{"compound": "interstitial O near the interface of Al2O3 on Ga-terminated GaAs(001)", "system": "8.1 Å into the GaAs from interface 2, the lower cation-terminated (001) face of GaAs against Al2O3, bonded to 1 As + 1 Ga at charge 0, bonded to 4 Ga at charge -2", "method": "HSE06 hybrid DFT", "remark": "one site in one model; a metastable level; this method missed its lab check", "optical (vertical) defect level for charge -1 → -2, referenced to the valence band edge of GaAs [eV]": 0.43, "reorganization energy in the final charge state, q = -1 → -2 [eV]": 0.23, "ΔQ (-1/-2) [amu^½ Å]": 2.5}